Computed values

With r2SCAN+rVV10, we obtain for an S atom (in F3S, which has no bond to the surface; bonded to 3 F) of reacted SF6 (split into F3S (with no bond to the surface) and 3 × F (on Cu)) on adsorbate-free Cu(100) (coverage 0.99 per nm²) (remark: other products may be lower) a smallest bonded S–F distance of 1.55 angstrom, a distance from S to its farthest bonded F neighbor of 1.57 angstrom and a vertical offset Δz from the highest non-H atom of the pre-adsorption surface of 2.8 angstrom.